{"formula": "trigonal Mg3Y2Au4", "sg": "#164", "xc": "PET-OMAD-S (machine-learned potential)", "wavenumber of the lowest-lying optical phonon at the Brillouin zone centre (negative if imaginary) [cm⁻¹]": 16.90}
{"formula": "tetragonal MgZn2SSe2", "sg": "#119", "xc": "SevenNet-0 (machine-learned potential)", "wavenumber of the lowest-lying optical phonon at the Brillouin zone centre (negative if imaginary) [cm⁻¹]": 71.64}
{"formula": "tetragonal LaRu2GeP", "sg": "#107", "xc": "DFT (PBEsol)", "wavenumber of the lowest-lying optical phonon at the Brillouin zone centre (negative if imaginary) [cm⁻¹]": 116.1}
{"formula": "tetragonal SrMgPt2Sn", "sg": "#119", "xc": "PET-MAD-S 1.6 (machine-learned potential)", "wavenumber of the lowest-lying optical phonon at the Brillouin zone centre (negative if imaginary) [cm⁻¹]": 90.06}
{"formula": "TiRuRhAl", "sg": "F-43m", "xc": "PET-OMAD-S (machine-learned potential)", "wavenumber of the lowest-lying optical phonon at the Brillouin zone centre (negative if imaginary) [cm⁻¹]": 228.2}
{"formula": "orthorhombic SrSn2Se3", "sg": "#26", "xc": "DFT (PBEsol)", "wavenumber of the lowest-lying optical phonon at the Brillouin zone centre (negative if imaginary) [cm⁻¹]": 24.57}
{"formula": "monoclinic Pb5CdS6", "sg": "#12", "xc": "DFT-LDA", "wavenumber of the lowest-lying optical phonon at the Brillouin zone centre (negative if imaginary) [cm⁻¹]": 55.05}
{"formula": "WNi8", "sg": "I4/mmm", "xc": "DFT (PBEsol)", "wavenumber of the lowest-lying optical phonon at the Brillouin zone centre (negative if imaginary) [cm⁻¹]": 152.1}
{"formula": "orthorhombic YCo2AlC", "sg": "#63", "xc": "PET-OMat-S (machine-learned potential)", "wavenumber of the lowest-lying optical phonon at the Brillouin zone centre (negative if imaginary) [cm⁻¹]": 125.0}
{"formula": "MgHg3S3Se", "sg": "R3m", "xc": "DFT (PBEsol)", "wavenumber of the lowest-lying optical phonon at the Brillouin zone centre (negative if imaginary) [cm⁻¹]": 20.09}
{"formula": "Ti5O2", "sg": "C2/c", "xc": "MACE-MPA-0 (machine-learned potential)", "wavenumber of the lowest-lying optical phonon at the Brillouin zone centre (negative if imaginary) [cm⁻¹]": 85.87}
{"formula": "monoclinic Pd8As2P", "sg": "#12", "xc": "DFT (PBEsol)", "wavenumber of the lowest-lying optical phonon at the Brillouin zone centre (negative if imaginary) [cm⁻¹]": 18.73}
{"formula": "ThIrBi", "sg": "F-43m", "xc": "DFT (PBEsol)", "wavenumber of the lowest-lying optical phonon at the Brillouin zone centre (negative if imaginary) [cm⁻¹]": 96.19}
{"formula": "tetragonal TaPt", "sg": "#129", "xc": "DFT (PBEsol)", "wavenumber of the lowest-lying optical phonon at the Brillouin zone centre (negative if imaginary) [cm⁻¹]": 114.3}
{"formula": "NbMo", "sg": "Fd-3m", "xc": "DFT (PBEsol)", "wavenumber of the lowest-lying optical phonon at the Brillouin zone centre (negative if imaginary) [cm⁻¹]": 208.8}
{"formula": "tetragonal MoCoGa", "sg": "#107", "xc": "PET-OMat-S (machine-learned potential)", "wavenumber of the lowest-lying optical phonon at the Brillouin zone centre (negative if imaginary) [cm⁻¹]": 160.6}
{"formula": "tetragonal Sc4HfCu5", "sg": "#123", "xc": "DFT (PBEsol)", "wavenumber of the lowest-lying optical phonon at the Brillouin zone centre (negative if imaginary) [cm⁻¹]": 51.34}
{"formula": "hexagonal Sr2Au3Ga6", "sg": "#189", "xc": "MACE-MPA-0 (machine-learned potential)", "wavenumber of the lowest-lying optical phonon at the Brillouin zone centre (negative if imaginary) [cm⁻¹]": 43.62}
{"formula": "AgCuZn2", "sg": "I-4m2", "xc": "DFT (PBEsol)", "wavenumber of the lowest-lying optical phonon at the Brillouin zone centre (negative if imaginary) [cm⁻¹]": 83.20}
{"formula": "monoclinic Ca8RhAg2", "sg": "#12", "xc": "PET-OMat-S (machine-learned potential)", "wavenumber of the lowest-lying optical phonon at the Brillouin zone centre (negative if imaginary) [cm⁻¹]": 39.65}
{"formula": "monoclinic LaAg5Zn7", "sg": "#5", "xc": "r2SCAN meta-GGA", "wavenumber of the lowest-lying optical phonon at the Brillouin zone centre (negative if imaginary) [cm⁻¹]": -41.21}
{"formula": "rhombohedral Sr4HgPb2", "sg": "#166", "xc": "PET-MAD-S 1.6 (machine-learned potential)", "wavenumber of the lowest-lying optical phonon at the Brillouin zone centre (negative if imaginary) [cm⁻¹]": 39.68}
{"formula": "trigonal Au2In6Sn", "sg": "#164", "xc": "SevenNet-0 (machine-learned potential)", "wavenumber of the lowest-lying optical phonon at the Brillouin zone centre (negative if imaginary) [cm⁻¹]": 17.90}
{"formula": "monoclinic Sr2Au3Ag", "sg": "#8", "xc": "MACE-MPA-0 (machine-learned potential)", "wavenumber of the lowest-lying optical phonon at the Brillouin zone centre (negative if imaginary) [cm⁻¹]": 38.00}
{"formula": "rhombohedral Cd2Zn3S2Te3", "sg": "#160", "xc": "DFT (PBEsol)", "wavenumber of the lowest-lying optical phonon at the Brillouin zone centre (negative if imaginary) [cm⁻¹]": 24.48}
{"formula": "ZrSnS4", "sg": "P21", "xc": "DFT (PBEsol)", "wavenumber of the lowest-lying optical phonon at the Brillouin zone centre (negative if imaginary) [cm⁻¹]": 55.90}
{"formula": "tetragonal Cu7GaSi2", "sg": "#139", "xc": "DFT (PBEsol)", "wavenumber of the lowest-lying optical phonon at the Brillouin zone centre (negative if imaginary) [cm⁻¹]": 53.55}
{"formula": "hexagonal Ru5Ni3", "sg": "#187", "xc": "DFT (PBEsol)", "wavenumber of the lowest-lying optical phonon at the Brillouin zone centre (negative if imaginary) [cm⁻¹]": 58.81}
{"formula": "tetragonal Zr3Ag5", "sg": "#123", "xc": "DFT (PBEsol)", "wavenumber of the lowest-lying optical phonon at the Brillouin zone centre (negative if imaginary) [cm⁻¹]": 66.11}
{"formula": "trigonal RbNiInCl6", "sg": "#149", "xc": "DFT (PBEsol)", "wavenumber of the lowest-lying optical phonon at the Brillouin zone centre (negative if imaginary) [cm⁻¹]": 57.18}
{"formula": "tetragonal MgPt5Ag2", "sg": "#139", "xc": "EAM (force field)", "wavenumber of the lowest-lying optical phonon at the Brillouin zone centre (negative if imaginary) [cm⁻¹]": 66.15}
{"formula": "orthorhombic MoPd5", "sg": "#65", "xc": "MEAM (force field)", "wavenumber of the lowest-lying optical phonon at the Brillouin zone centre (negative if imaginary) [cm⁻¹]": 112.0}